Computed values

| crystal | theory | remark | result |
|---|---|---|---|
| orthorhombic TlI(010) with a cubic LaAlO$_3$(110) overlayer | r2SCAN+rVV10 with HSE06 band edges | - | E$_v$(film) - E$_v$(substrate) -2.13 eV; E$_c$(film) - E$_c$(substrate) 0.492 eV |
| junction between InGaP (In fraction 0.0625) and GaAsP (P fraction 0.8125) grown on AlAs$_{0.4375}$P$_{0.5625}$(001) | HSE06+SOC | - | E$_c$(second layer) - E$_c$(first layer) 0.0443 eV; E$_v$(first layer) - E$_v$(second layer) -0.0838 eV; computed band gap of the first layer 1.96 eV; computed band gap of the second layer 1.92 eV |
| δ-Ni$_2$Si(001)/layered LiNbO$_2$(0001) stack | r2SCAN+rVV10 with HSE06 band edges | this method failed a lab check: a barrier's change between two metals on one substrate | φ$_{Bn}$ 2.15 eV; φ$_{Bp}$ 0.208 eV |
| cubic GaSb(100)/cubic Th$_3$P$_4$(100) stack, fit 2 | r2SCAN+rVV10 | - | ideal work of separation (W$_{sep}$) 1.23 J/m^2; smallest cross-interface atomic separation 2.42 Å; interface dipole (ID) 0.739 eV |
| L10 MnPt(001)/tetragonal Zn$_3$P$_2$(001) stack | r2SCAN+rVV10 | - | smallest cross-interface atomic separation 2.34 Å |
| Mo(110) on ZnO(10−10) (wurtzite structure) | r2SCAN+rVV10 | - | interfacial separation 2.03 Å |
| cubic SnTe(100)/orthorhombic ScAlN$_2$(010) [wurtzite (10-10)] stack | r2SCAN+rVV10 | - | ideal work of separation (W$_{sep}$) 1.28 J/m^2; smallest cross-interface atomic separation 2.17 Å; interface dipole (ID) 1.83 eV |
| bcc Nb(100)/rhombohedral AgScO$_2$(01$\bar{1}$2) stack | r2SCAN+rVV10 with HSE06 band edges | this method failed a lab check: a barrier's change between two metals on one substrate | φ$_{Bn}$ 1.04 eV; φ$_{Bp}$ 2.48 eV |
| rhombohedral Y$_2$C(10$\bar{1}$4)/rhombohedral Ga$_2$O$_3$(01$\bar{1}$2) stack | r2SCAN+rVV10 with HSE06 band edges | this method failed a lab check: a barrier's change between two metals on one substrate | φ$_{Bn}$ 0.409 eV; φ$_{Bp}$ 4.23 eV |
| hexagonal WSe$_2$(0001) with an α-Ge$_3$N$_4$(10$\bar{1}$0) overlayer | r2SCAN+rVV10 with HSE06 band edges | - | E$_v$(film) - E$_v$(substrate) -0.216 eV; E$_c$(film) - E$_c$(substrate) 2.19 eV |
| hexagonal Zn(0001)/monoclinic La$_2$Si$_2$O$_7$(001) stack | r2SCAN+rVV10 with HSE06 band edges | this method failed a lab check: a barrier's change between two metals on one substrate | φ$_{Bn}$ 2.53 eV; φ$_{Bp}$ 4.42 eV |
| R3m MoS2(0001) on I-42d AgInSe2(103) | r2SCAN+rVV10 | - | ideal work of separation (W$_{sep}$) 0.235 J/m^2; smallest cross-interface atomic separation 3.16 Å; interface dipole (ID) -0.0253 eV |